First-principles data

LaAgMo2O8 in I-4 | r²SCAN+rVV10 | formation energy per atom: -2.38 eV/atom